Task: estimate the r2SCAN result for the (11-20) trigonal LiNbO3 surface.
Answer: surface energy σ 1.2 J/m2

Q: What does r2SCAN give for the (111) surface of RuGe2 (C2/m)?
A: The surface energy σ is 1.4 J/m2.

Task: estimate the r2SCAN+rVV10 result for the (101) orthorhombic Al4C4Si surface (Pnma, No. 62).
Answer: surface energy σ 2.3 J/m2

Task: estimate the r2SCAN result for the (012) surface plane of monoclinic Hf2CoAs (hafnium cobalt arsenide) (P21/m, No. 11).
Answer: surface energy σ 1.6 J/m2

Task: estimate the r2SCAN result for the (201) tetragonal LiSSb surface (P4/nmm, No. 129).
Answer: surface energy σ 0.2 J/m2

Q: What does r2SCAN give for the (11-21) hexagonal intermetallic HfNiAl surface (P-62m, No. 189) (spin-restricted)?
A: The surface energy σ is 2.1 J/m2.

Q: What does r2SCAN give for the (321) cubic GePV6 surface (Pm-3, No. 200)?
A: The surface energy σ is 2.6 J/m2.

Task: estimate the r2SCAN result for the (112) tetragonal intermetallic ScTi2Ga4 surface (I4/mmm, No. 139).
Answer: surface energy σ 1.5 J/m2

Task: estimate the r2SCAN+rVV10 result for the (103) tetragonal intermetallic Gd2IrHg surface (P4/mmm, No. 123) (remark: perhaps lowered by a distortion).
Answer: surface energy σ 1.2 J/m2

Task: estimate the r2SCAN result for the (20-1) surface of LiCaFeN2 (C2/m).
Answer: surface energy σ 0.7 J/m2

Task: estimate the r2SCAN result for the (120) surface of Nb3GaSi (Cmmm).
Answer: surface energy σ 2.5 J/m2

Task: estimate the r2SCAN result for the (102) tetragonal intermetallic Li2PtIn8 surface (P4/mmm, No. 123).
Answer: surface energy σ 0.6 J/m2

Q: What does r2SCAN give for the (114) surface plane of orthorhombic TiWP2 (titanium tungsten phosphide) (Imm2, No. 44)?
A: The surface energy σ is 2.3 J/m2.

Q: What does r2SCAN give for the (211) cubic intermetallic TaRe surface (Pm-3m, No. 221)?
A: The surface energy σ is 3.7 J/m2.

Q: What does r2SCAN give for the (210) surface of NbSi (Pnma)?
A: The surface energy σ is 1.3 J/m2.

Q: What does r2SCAN+rVV10 give for the (01-18) rhombohedral Mg4Se3Te surface (R-3m, No. 166)?
A: The surface energy σ is 0.5 J/m2.